Formula; Case; Theory; Remark; Result
glassy InGaZnO4; O atom (neighbours Ga at 1.85 Å (which has 4 O), Ga at 1.89 Å (4 O), Zn at 1.93 Å (4 O)), pristine, quenched model 5, 1 eV broadening, energies calibrated against the measured ZnO peak; r²SCAN with half a core hole; "such values missed their lab check; a learned potential made the glass"; "O K-edge XANES onset energy at σ = 0.25 Mb 532.78 eV; normalized first moment of the O K-edge XAS spectrum over 528–548 eV 538.81 eV; position of the only O K-edge absorption peak 535.9 eV"
amorphous multicomponent oxide with In, Ga and Zn cations in a mole ratio of 5:1:6; "O atom (neighbours Zn at 1.96 Å (which has 4 O), Ga at 1.99 Å (3 O), Zn at 2.00 Å (4 O), Zn at 2.09 Å (4 O); 3.05 Å from the defect) at an O vacancy (charge 0; the missing O was bonded to 1 In, 1 Ga and 1 Zn; nearest metals Ga at 1.5 Å, Zn at 1.7 Å, In at 2.4 Å, Zn at 3.2 Å and In at 3.7 Å), broadened by 1 eV, energy scale aligned to the experimental peak of ZnO"; r²SCAN with a full core hole; "such values missed their lab check; a learned potential made the glass"; "O K-edge XANES onset energy at σ = 0.25 Mb 532.20 eV; normalized first moment of the O K-edge XAS spectrum over 528–548 eV 538.45 eV; position of the only O K-edge absorption peak 536.4 eV"
amorphous In-Ga-Zn oxide (In:Ga:Zn = 1:1:2); O atom (neighbours Zn at 1.97 Å (which has 4 O), Zn at 2.00 Å (4 O), Zn at 2.01 Å (4 O), Zn at 2.03 Å (4 O)), defect-free, quenched sample 3, 1 eV broadening, energy scale calibrated to ZnO's measured peak; r²SCAN with half a core hole; "such values missed their lab check; a learned potential made the glass"; "O K-edge XANES onset energy at σ = 0.25 Mb 532.32 eV; normalized first moment of the O K-edge XAS spectrum over 528–548 eV 538.59 eV; 1st peak energy in O K-XANES (of 2 peaks) 536.7 eV; energy position of oxygen K-edge XANES peak 2 of 2 539.7 eV"
amorphous multicomponent oxide with In, Ga and Zn cations in a mole ratio of 3:1:2; "O atom (of a hydroxyl; neighbours In at 2.21 Å (which has 6 O), In at 2.21 Å (5 O), In at 2.21 Å (6 O); H at 0.999 Å; 1.0 Å from the defect) at interstitial H (charge +1; as a hydroxyl; nearest metals Ga at 2.4 Å, In at 2.6 Å, In at 2.6 Å, Zn at 2.7 Å and In at 2.8 Å), broadened by 1 eV, energy scale aligned to the experimental peak of ZnO"; LAK with a full core hole on r²SCAN geometries; "such values missed their lab check; a learned potential made the glass"; "O K-edge XANES onset energy at σ = 0.25 Mb 533.36 eV; normalized first moment of the O K-edge XAS spectrum over 528–548 eV 539.54 eV; 1st peak energy in O K-XANES (of 2 peaks) 535.4 eV; energy position of oxygen K-edge XANES peak 2 of 2 539.5 eV"
amorphous In-Ga-Zn oxide (In:Ga:Zn = 1:3:2); O atom (neighbours Zn at 1.88 Å (which has 4 O), Zn at 1.95 Å (4 O), In at 2.12 Å (5 O)), defect-free, quenched sample 2, 1 eV broadening, energy scale calibrated to ZnO's measured peak; r²SCAN with a full core hole; "such values missed their lab check; a learned potential made the glass"; "O K-edge XANES onset energy at σ = 0.25 Mb 531.06 eV; normalized first moment of the O K-edge XAS spectrum over 528–548 eV 538.56 eV; 1st peak energy in O K-XANES (of 5 peaks) 532.4 eV; energy position of oxygen K-edge XANES peak 2 of 5 535.1 eV; oxygen K-edge NEXAFS peak position (3rd peak out of 5) 538.1 eV; X-ray absorption peak energy E_p (O K edge, 4th of 5 peaks) 540.7 eV"
amorphous multicomponent oxide with In, Ga and Zn cations in a mole ratio of 5:1:3; O atom (neighbours Ga at 1.87 Å (which has 4 O), Zn at 2.00 Å (4 O), In at 2.15 Å (5 O), In at 2.43 Å (6 O)), pristine, quenched model 2, 1 eV broadening, energies calibrated against the measured ZnO peak; r²SCAN with a full core hole; "such values missed their lab check; a learned potential made the glass"; "O K-edge XANES onset energy at σ = 0.25 Mb 532.55 eV; normalized first moment of the O K-edge XAS spectrum over 528–548 eV 538.22 eV; 1st peak energy in O K-XANES (of 2 peaks) 534.8 eV; energy position of oxygen K-edge XANES peak 2 of 2 545.3 eV"
amorphous multicomponent oxide with In, Ga and Zn cations in a mole ratio of 1:2:1; O atom (neighbours Zn at 1.93 Å (which has 4 O), Zn at 1.94 Å (4 O), Zn at 2.01 Å (4 O), Ga at 2.02 Å (5 O)), pristine, quenched model 4, 1 eV broadening, energies calibrated against the measured ZnO peak; r²SCAN with a full core hole; "such values missed their lab check; a learned potential made the glass"; "O K-edge XANES onset energy at σ = 0.25 Mb 532.60 eV; normalized first moment of the O K-edge XAS spectrum over 528–548 eV 538.83 eV; 1st peak energy in O K-XANES (of 3 peaks) 534.7 eV; energy position of oxygen K-edge XANES peak 2 of 3 536.8 eV; oxygen K-edge NEXAFS peak position (3rd peak out of 3) 542.9 eV"
amorphous multicomponent oxide with In, Ga and Zn cations in a mole ratio of 4:2:3; O atom (neighbours Zn at 1.95 Å (which has 4 O), Ga at 1.99 Å (5 O), In at 2.10 Å (5 O)), pristine, quenched model 2, 1 eV broadening, energies calibrated against the measured ZnO peak; r²SCAN with half a core hole; "such values missed their lab check; a learned potential made the glass"; "O K-edge XANES onset energy at σ = 0.25 Mb 531.03 eV; normalized first moment of the O K-edge XAS spectrum over 528–548 eV 538.46 eV; 1st peak energy in O K-XANES (of 4 peaks) 536.6 eV; energy position of oxygen K-edge XANES peak 2 of 4 539.1 eV; oxygen K-edge NEXAFS peak position (3rd peak out of 4) 543.4 eV; X-ray absorption peak energy E_p (O K edge, 4th of 4 peaks) 546.4 eV"
amorphous multicomponent oxide with In, Ga and Zn cations in a mole ratio of 2:1:2; "O atom (neighbours Zn at 2.01 Å (which has 4 O), Zn at 2.03 Å (4 O), In at 2.14 Å (5 O), In at 2.31 Å (4 O); 2.43 Å from the defect) at an O vacancy (charge 0; the missing O was bonded to 3 In and 1 Ga; nearest metals Ga at 1.6 Å, In at 1.9 Å, In at 2.4 Å, In at 2.4 Å and Ga at 3.5 Å), broadened by 1 eV, energy scale aligned to the experimental peak of ZnO"; r²SCAN with half a core hole; "such values missed their lab check; a learned potential made the glass"; "O K-edge XANES onset energy at σ = 0.25 Mb 531.04 eV; normalized first moment of the O K-edge XAS spectrum over 528–548 eV 538.34 eV; 1st peak energy in O K-XANES (of 4 peaks) 532.5 eV; energy position of oxygen K-edge XANES peak 2 of 4 534.1 eV; oxygen K-edge NEXAFS peak position (3rd peak out of 4) 536.8 eV; X-ray absorption peak energy E_p (O K edge, 4th of 4 peaks) 540.7 eV"
amorphous multicomponent oxide with In, Ga and Zn cations in a mole ratio of 10:1:1; O atom (neighbours Zn at 2.04 Å (which has 5 O), In at 2.08 Å (5 O), In at 2.09 Å (6 O)), no defects, quench no. 3, restructured to lower energy, spectral broadening 1 eV, energy calibration based on the experimental peak position of ZnO; r²SCAN with half a core hole; "such values missed their lab check; a learned potential made the glass"; "O K-edge XANES onset energy at σ = 0.25 Mb 530.74 eV; normalized first moment of the O K-edge XAS spectrum over 528–548 eV 538.35 eV; 1st peak energy in O K-XANES (of 4 peaks) 532.4 eV; energy position of oxygen K-edge XANES peak 2 of 4 535.9 eV; oxygen K-edge NEXAFS peak position (3rd peak out of 4) 538.7 eV; X-ray absorption peak energy E_p (O K edge, 4th of 4 peaks) 541.0 eV"
amorphous multicomponent oxide with In, Ga and Zn cations in a mole ratio of 4:1:1; O atom (neighbours Ga at 2.05 Å (which has 5 O), In at 2.11 Å (5 O), In at 2.24 Å (6 O), In at 2.29 Å (6 O)), pristine, quenched model 1, 1 eV broadening, energies calibrated against the measured ZnO peak; r²SCAN with a full core hole; "such values missed their lab check; a learned potential made the glass"; "O K-edge XANES onset energy at σ = 0.25 Mb 531.78 eV; normalized first moment of the O K-edge XAS spectrum over 528–548 eV 538.26 eV; 1st peak energy in O K-XANES (of 2 peaks) 533.3 eV; energy position of oxygen K-edge XANES peak 2 of 2 538.4 eV"
amorphous In-Ga oxide (In:Ga = 1:1); O atom (neighbours Ga at 1.89 Å (which has 4 O), Ga at 2.09 Å (5 O), In at 2.16 Å (6 O), In at 2.21 Å (5 O)), defect-free, quenched sample 3, 1 eV broadening, energy scale calibrated to ZnO's measured peak; r²SCAN with a full core hole; "such values missed their lab check; a learned potential made the glass"; "O K-edge XANES onset energy at σ = 0.25 Mb 532.32 eV; normalized first moment of the O K-edge XAS spectrum over 528–548 eV 538.75 eV; 1st peak energy in O K-XANES (of 4 peaks) 534.5 eV; energy position of oxygen K-edge XANES peak 2 of 4 537.4 eV; oxygen K-edge NEXAFS peak position (3rd peak out of 4) 540.0 eV; X-ray absorption peak energy E_p (O K edge, 4th of 4 peaks) 545.1 eV"